{"formula": "ordered In0.5Ga0.5Te", "case": "atomically thin sheet", "xc": "MS2", "enthalpy of formation [eV/atom]": -0.30}
{"formula": "Mo2 P4 Ta1 W1", "sg": "Pmm2, #25", "xc": "LDA", "remark": "doubtful: it includes the strain energy of another functional's geometry", "enthalpy of formation [eV/atom]": -0.77}
{"formula": "Pb2CGe", "sg": "R3m", "xc": "r2SCAN+SOC", "remark": "doubtful: it includes the strain energy of another functional's geometry", "enthalpy of formation [eV/atom]": 0.98}
{"formula": "Cd2 Ge1 Mg1 O4", "sg": "P3m1, #156", "xc": "LDA", "remark": "doubtful: it includes the strain energy of another functional's geometry", "enthalpy of formation [eV/atom]": -1.59}
{"formula": "Hf1 O8 Sn3", "sg": "Amm2, #38", "xc": "PBE", "remark": "doubtful: it includes the strain energy of another functional's geometry", "enthalpy of formation [eV/atom]": -2.01}
{"formula": "ordered Hg0.25Mg0.75S", "sg": "P3m1, #156", "xc": "PBE+D3(BJ)", "remark": "doubtful: it includes the strain energy of another functional's geometry", "enthalpy of formation [eV/atom]": -1.19}
{"formula": "ZnSnO3", "sg": "P2/c", "xc": "PBE+D3", "remark": "doubtful: it includes the strain energy of another functional's geometry", "enthalpy of formation [eV/atom]": -1.49}
{"formula": "ordered Ga0.5Al0.5Sb", "sg": "R3m, #160", "xc": "PBE+D3(BJ)", "enthalpy of formation [eV/atom]": -0.10}
{"formula": "Al1 W3", "sg": "Pm-3n, #223", "xc": "PBEsol", "enthalpy of formation [eV/atom]": -0.08}
{"formula": "Li1 Ni1 P2", "sg": "P2_1/c, #14", "xc": "PBE", "enthalpy of formation [eV/atom]": -0.50}
{"formula": "Co1 Rh1", "sg": "P-6m2, #187", "xc": "AM05", "remark": "doubtful: it includes the strain energy of another functional's geometry", "enthalpy of formation [eV/atom]": 0.07}
{"formula": "Ca1 Ge2 O6 Pb1", "sg": "P4/mmm, #123", "xc": "PBE", "remark": "doubtful: it includes the strain energy of another functional's geometry", "enthalpy of formation [eV/atom]": -1.67}